Task: estimate the SCAN result for In₂Cd (I4/mmm) (at the lattice parameters of Hg₂Cd).
Answer: density of states within about 0.2 eV of the Fermi level 0.432 states/eV per atom

Q: What does r2SCAN+SOC give for hexagonal Pt₂Si (-1.5% (0001) biaxial strain)?
A: The density of states within about 0.2 eV of the Fermi level is 0.207 states/eV per atom, the energy relative to the unstrained cell is 5.240 meV/atom and the mean in-plane stress, positive in tension is -3.890 GPa.

Q: What does PBEsol give for SrGa₂ (P6/mmm) (-4.5% strain along the [1-100] axis, no transverse cell relaxation)?
A: The density of states within about 0.2 eV of the Fermi level is 0.420 states/eV per atom, the mean Fermi velocity is 5.833 10⁵ m/s and the uniaxial stress, positive in tension is -6.300 GPa.

Q: What does PBE give for HfRuB (P-62m) (at the lattice parameters of HfFeB)?
A: The density of states within about 0.2 eV of the Fermi level is 0.291 states/eV per atom.

Task: estimate the r2SCAN result for IrAg3 (Pmm2).
Answer: density of states within about 0.2 eV of the Fermi level 0.440 states/eV per atom, spin polarisation near the Fermi level -6.01 % and largest spin moment on one atom 0.735 μB

Q: What does LDA give for Li4CuAsF3 (P6/mmm) (+1.5% uniaxial strain along [0001])?
A: The density of states within about 0.2 eV of the Fermi level is 0.450 states/eV per atom.

Q: What does PBE give for delta-HfN (at p = 20 GPa)?
A: The density of states within about 0.2 eV of the Fermi level is 0.291 states/eV per atom and the mean Fermi velocity is 11.23 10⁵ m/s.

Q: What does PBEsol give for CoNi₂Cu₂ (R3m) (at p = 15 GPa)?
A: The density of states within about 0.2 eV of the Fermi level is 0.895 states/eV per atom, the spin polarisation near the Fermi level is -50.56 % and the largest spin moment on one atom is 1.531 μB.

Task: estimate the PBE result for CuAl₃ (P4/mmm).
Answer: density of states within about 0.2 eV of the Fermi level 0.299 states/eV per atom, shear modulus (Hill average) 46.33 GPa, Young's modulus (Hill average) 119.2 GPa, energy relative to the Cmmm structure -45.17 meV/atom, transverse speed of sound in a polycrystal 3.419 km/s and elastic Debye temperature 458.9 K

Task: estimate the GFN1-xTB (tight binding) result for TaSi4C5 (Cm).
Answer: density of states within about 0.2 eV of the Fermi level 0.366 states/eV per atom, shear modulus (Hill average) 85.44 GPa, Young's modulus (Hill average) 221.9 GPa, Poisson's ratio (Hill average) 0.299, longitudinal speed of sound in a polycrystal 7.738 km/s and transverse speed of sound in a polycrystal 4.145 km/s

Q: What does optB88-vdW give for purple plague (AuAl2) (Fm-3m) (+1% uniaxial strain along [111])?
A: The density of states within about 0.2 eV of the Fermi level is 0.311 states/eV per atom, the mean Fermi velocity is 10.97 10⁵ m/s, the energy relative to the unstrained cell is 0.828 meV/atom and the uniaxial stress, positive in tension is 1.281 GPa.

Q: What does PBEsol give for HfWSe8 (P422)?
A: The density of states within about 0.2 eV of the Fermi level is 0.295 states/eV per atom.